Simulation summary

Q: What does transition-state theory on rev-vdW-DF2//r²SCAN+rVV10 give for the etch step *AlF2 + HCl(g) → *AlF2-Cl + H (on 1 O) (HCl splitting its H-Cl bond) on amorphous Al₂O₃ surface with 7.2 fluorine atoms per square nanometer (Al site with initial bonds d(Al–F) = 1.65 and 1.72 Å, d(Al–O) = 1.79 and 1.82 Å, A_cell = 1.11 nm²) (remark: not checked against measurements; one patch of a glass that a learned potential made; one site of one small amorphous model; the surface is metastable, as it has a lower form)?
A: The decadic logarithm of the barrier-crossing frequency per vacant site in s⁻¹ from the gas at 1 Torr and 250 °C is 0.1, the decadic logarithm of the barrier-crossing frequency per vacant site in s⁻¹ from the gas at 1 Torr and 600 °C is 1.1, the log10 of the rate constant in s⁻¹ for passage from the adsorbed state through the TS at 25 °C is -1.6, the log10 of the rate constant in s⁻¹ for passage from the adsorbed state through the TS at 250 °C is 4.4 and the log10 of the rate constant in s⁻¹ for passage from the adsorbed state through the TS at 600 °C is 7.6.